First-principles data

Compound; Symmetry; Method; Computed lowest direct bandgap [eV]
Cd2PbSTe2; P3m1; HISS; 1.321